First-principles data

compound & symmetry & system & theory & remark & result \\
\hline
m-ZrO2 (space group P21/c) with substitutional La at 12.5% of cation sites and F at 6.25% of anion sites & - & fully relaxed Zr28La4O60F4 supercell, one special quasi-random structure & r2SCAN+rVV10 & not checked against measurements & average high-frequency dielectric constant ε∞ 4.66 \\
Ti_Al substitutional defect at the (112) symmetric [1-10]-tilt grain boundary in θ-CuAl2 & - & solute concentration at the boundary of 1 atom/0.83 nm² & DFT (PBEsol) & not checked against measurements & lowest segregation energy, referenced to a substitutional site in bulk CuAl2 (negative values favour segregation) -0.46 eV \\
V_O defect in the interface region of a-Al2O3 on a-InGaZn4O7 & - & a-Al2O3 side, 0.1 Å from interface 1, local coordination 2 Al + 2 Zn, Fermi level at the valence band maximum of a-InGaZn4O7, O2 molecule reference & HISS & one site in one model; a nearby site is lower; a lower state of another sort isn't counted; not converged with the cell's size; a lower structure may be missing; not checked against measurements & formation energy of the defect with charge q = +2 -1.22 eV \\
A15 Mo3Si & Pm-3n & - & TASK & not checked against measurements & specific Sharvin conductance, (001) plane 0.805 ×10¹⁵ S/m²; specific Sharvin conductance, (110) plane 0.768 ×10¹⁵ S/m²; specific Sharvin conductance, (111) plane 0.767 ×10¹⁵ S/m²; direction-averaged specific Sharvin conductance 0.782 ×10¹⁵ S/m² \\
wurtzite GaN with 33.3% Sc on the cation sublattice & - & fully relaxed Ga32Sc16N48 supercell, one special quasi-random structure & DFT (PBEsol) & - & a 3.299 angstrom; c-axis lattice parameter 5.192 angstrom \\
an O vacancy in a stack of amorphous Al2O3 between TiN(001) electrodes with 5.2 more O per nm² & - & 7.7 Å from the electrode's outer plane at interface 2, in the amorphous Al2O3, at a site bonded to 4 Al, 8.6×10¹³ per cm² & DFT (r2SCAN) & one site in one model; only metastable here; includes a wider rearrangement of the stack; a lone defect's would differ; not checked against measurements & E_form (EF = electrode Fermi level, μ referenced to molecular O2) 4.50 eV; O scavenging energy, site to electrode interstitial (negative if favorable) 6.00 eV; energy cost of moving oxygen from this site into an existing nitrogen vacancy in the electrode (negative when favourable) -0.36 eV \\
wurtzite ZnO & P6_3mc & antimony incorporated on the zinc sublattice (SbZn), charge +2, spin 1/2, about C3v symmetry, nucleus: Zn with 4 O at 1.93 to 2.08 Å, 3.35 Å from the atom with the most spin, mean of 6 alike & PBEsol on HSE06 geometries & this charge is never the stable one; the isotropic part lacks core polarization & isotropic hyperfine coupling constant of ⁶⁷Zn 2.11 MHz; ⁶⁷Zn dipolar hyperfine coupling T (A∥ = a_iso + 2T) 0.42 MHz \\
short-circuited SrIrO3/KNbO3/SrIrO3 (001) capacitor with a tetragonal P4mm film and IrO2-terminated electrodes & - & 17 cation planes with KO outermost, SrIrO3 (Pm-3m perovskite) strained to the film's in-plane cell, sharp-interface monodomain model & HSE06 band edges on the r2SCAN+rVV10 line-up & this method missed its lab check; sensitive to spin & φBn at the interface where P points from the electrode into the film 1.53 eV; Schottky barrier for electrons ΦBn (P toward the contact) 0.64 eV; hole barrier height for polarization directed away from the interface 1.37 eV; hole SBH at the interface on the head side of the polarization vector 2.26 eV \\
the reactant complex of the gas-phase reaction WCl5 + cyclo[NHSiH2NHSiH2] → W(NHSiH2NHSiH2Cl)Cl4 & - & doublet; second reactant: a molecular model of a silazane ring of two Si; surface modeled: silicon nitride & ωB97X-D3(BJ) & - & W-Cl bond length (bond that breaks during the reaction) 2.32 angstrom; Mayer bond order of the reaction's scissile W–Cl bond 1.03; Si-N bond length (bond that breaks during the reaction) 1.81 angstrom; Mayer bond order of the reaction's scissile Si–N bond 0.84; W-N internuclear distance for the bond formed in going from reactants to products 2.20 angstrom; W-N MBO (bond formed on reaction) 0.50 \\
ZrCl4(ads) on TiN(111) with oxygen termination (1 ML, next nitrogen sites) and an H:O ratio of 1:3 in the terminating layer, H being bound to O & - & non-dissociative adsorption, θ = 1.08 nm⁻² & rev-vdW-DF2 & an idealized termination & shortest Zr(adsorbate)-O(surface) bond length 2.05 angstrom \\
gaseous Ir(C5Me5)(C2H4)2 & - & name: bis(ethylene)(pentamethylcyclopentadienyl)iridium & ωB97M-V without VV10//ωB97X-D3(BJ) & - & permanent dipole moment (PDM) 2.78 D \\
bare ruthenium(0001) & - & (cyclopentadienyl)tris(dimethylamido)hafnium adsorbed on a full inhibitor layer of N,N-dimethylaniline (bound by PhNMe2 → C8H10N* + ½ H2; 1.9 per nm²), less one molecule per cell,, simulation cell cross-section 1.57 nm² & r2SCAN+rVV10 & - & shortest H–Ru distance between the molecule and the surface (H in the molecule, Ru in the surface) 2.44 angstrom; height of the precursor Hf atom above the topmost heavy atom of the undisturbed layer 1.5 angstrom; adsorbate net charge from Bader analysis -0.07 e \\